Crystal	Symmetry	Case	Theory	Result
NbTaY$_{2}$O$_{8}$	No. 115	periodic 1/1 multilayer	SevenNet-0 (machine-learned potential)	volume 15.2 Å³/atom
InAlCu$_{2}$Co$_{2}$	No. 156	periodic 1/1 multilayer	SevenNet-0 (machine-learned potential)	elastic constant C44 45.91 GPa; Poisson's ratio (Hill average) 0.358; longitudinal speed of sound in a polycrystal 4.919 km/s; transverse speed of sound in a polycrystal 2.314 km/s; elastic Debye temperature 322.7 K